DFT results

When Hf3Zr3IrBi2 (space group P-62m) is calculated with r²SCAN, the states at the Fermi level per eV per atom of its element (Hf 5d) is 0.65, the states at the Fermi level per eV per atom of its element (Zr 4d) is 0.82, the states at the Fermi level per eV per atom of its element (Ir 5d) is 0.34, the states at the Fermi level per eV per atom of its element (Bi 6s) is 0.006 and the states at the Fermi level per eV per atom of its element (Bi 6p) is 0.044. When orthorhombic Sc3Zn8 (space group Immm, no. 71) is calculated with r²SCAN, the states at the Fermi level per eV per atom of its element (Sc 3d) is 1.13 and the states at the Fermi level per eV per atom of its element (Zn 3d) is 0.013. We ran r²SCAN+rVV10 on trigonal Sr2YSe3 (space group P-3m1, no. 164) and found that its states at the Fermi level per eV per atom of its element (Sr 4d) is 0.20, its states at the Fermi level per eV per atom of its element (Y 4d) is 0.88 and its states at the Fermi level per eV per atom of its element (Se 4p) is 0.038. When tetragonal Mg2Ir3PdSi4 (space group P-4m2, no. 115) is calculated with r²SCAN, the states at the Fermi level per eV per atom of its element (Pd 4d) is 0.14, the states at the Fermi level per eV per atom of its element (Ir 5d) is 0.38 and the states at the Fermi level per eV per atom of its element (Si 3p) is 0.35. When tetragonal Hf2Pt9In (space group P4/mmm, no. 123) is calculated with r²SCAN, the states at the Fermi level per eV per atom of its element (Hf 5d) is 0.075, the states at the Fermi level per eV per atom of its element (Pt 5d) is 0.41, the states at the Fermi level per eV per atom of its element (In 5s) is 0.019 and the states at the Fermi level per eV per atom of its element (In 5p) is 0.070. When Ba2Pd4InBi3 (space group P-4m2) is calculated with r²SCAN+rVV10, the states at the Fermi level per eV per atom of its element (Ba 5d) is 0.57, the states at the Fermi level per eV per atom of its element (Pd 4d) is 0.34, the states at the Fermi level per eV per atom of its element (In 5s) is 0.11, the states at the Fermi level per eV per atom of its element (In 5p) is 0.67, the states at the Fermi level per eV per atom of its element (Bi 6s) is 0.046 and the states at the Fermi level per eV per atom of its element (Bi 6p) is 0.62. When monoclinic Ca2IrSn2 (space group C2/m, no. 12) is calculated with r²SCAN, the states at the Fermi level per eV per atom of its element (Ca 3d) is 0.34, the states at the Fermi level per eV per atom of its element (Ir 5d) is 0.59, the states at the Fermi level per eV per atom of its element (Sn 5s) is 0.030 and the states at the Fermi level per eV per atom of its element (Sn 5p) is 0.53. We ran r²SCAN on cubic Ti6AuSn (space group Pm-3, no. 200) and found that its states at the Fermi level per eV per atom of its element (Ti 3d) is 0.71, its states at the Fermi level per eV per atom of its element (Au 5d) is 0.046, its states at the Fermi level per eV per atom of its element (Sn 5s) is 0.014 and its states at the Fermi level per eV per atom of its element (Sn 5p) is 0.12. When Ca4Rh3 (space group C2/c) is calculated with r²SCAN, the states at the Fermi level per eV per atom of its element (Ca 3d) is 0.22 and the states at the Fermi level per eV per atom of its element (Rh 4d) is 0.91. When Fe3CuSb8 (space group P2/m) is calculated with r²SCAN, the states at the Fermi level per eV per atom of its element (Fe 3d) is 0.68, the states at the Fermi level per eV per atom of its element (Cu 3d) is 0.14, the states at the Fermi level per eV per atom of its element (Sb 5s) is 0.027 and the states at the Fermi level per eV per atom of its element (Sb 5p) is 0.21. We ran r²SCAN on La3Ni3Ga (space group Cmcm) and found that its states at the Fermi level per eV per atom of its element (La 5d) is 0.87, its states at the Fermi level per eV per atom of its element (La 4f) is 0.093, its states at the Fermi level per eV per atom of its element (Ni 3d) is 0.52, its states at the Fermi level per eV per atom of its element (Ga 4s) is 0.028 and its states at the Fermi level per eV per atom of its element (Ga 4p) is 0.79. We ran r²SCAN on orthorhombic SrRh3Ge2 (space group Imma, no. 74) and found that its states at the Fermi level per eV per atom of its element (Sr 4d) is 0.13, its states at the Fermi level per eV per atom of its element (Rh 4d) is 0.41, its states at the Fermi level per eV per atom of its element (Ge 4s) is 0.028 and its states at the Fermi level per eV per atom of its element (Ge 4p) is 0.27. We ran r²SCAN on triclinic Ag6ZnSn (space group P-1, no. 2) and found that its states at the Fermi level per eV per atom of its element (Ag 4d) is 0.037, its states at the Fermi level per eV per atom of its element (Zn 3d) is 0.004, its states at the Fermi level per eV per atom of its element (Sn 5s) is 0.056 and its states at the Fermi level per eV per atom of its element (Sn 5p) is 0.51. When orthorhombic SrMgPtGa2 (space group Imm2, no. 44) is calculated with r²SCAN, the states at the Fermi level per eV per atom of its element (Sr 4d) is 0.65, the states at the Fermi level per eV per atom of its element (Pt 5d) is 0.28, the states at the Fermi level per eV per atom of its element (Ga 4s) is 0.054 and the states at the Fermi level per eV per atom of its element (Ga 4p) is 0.65. When tetragonal ordered NiRhAs0.5P0.5 (space group P4mm, no. 99) is calculated with r²SCAN, the states at the Fermi level per eV per atom of its element (Ni 3d) is 0.14, the states at the Fermi level per eV per atom of its element (Rh 4d) is 0.13, the states at the Fermi level per eV per atom of its element (As 4s) is 0.019, the states at the Fermi level per eV per atom of its element (As 4p) is 0.083 and the states at the Fermi level per eV per atom of its element (P 3p) is 0.092. When monoclinic CaLa5N6 (space group C2/m, no. 12) is calculated with r²SCAN, the states at the Fermi level per eV per atom of its element (Ca 3d) is 0.045, the states at the Fermi level per eV per atom of its element (La 5d) is 0.050, the states at the Fermi level per eV per atom of its element (La 4f) is 0.023 and the states at the Fermi level per eV per atom of its element (N 2p) is 0.34.